First-principles data

1. Ga diffusion along the Σ5 (310)[001] symmetric tilt grain boundary in fcc Cu: PBEsol (remark: the same calculation in r2SCAN missed its lab check) relative stability of substitutional Ga (energy above the lowest-energy Ga state there) 0.00 eV, ΔE(Ga_Cu–V_Cu) vs. the lowest-energy Ga configuration there 0.59 eV, E(Ga interstitial or interstitialcy) − E(most stable Ga state there) 0.31 eV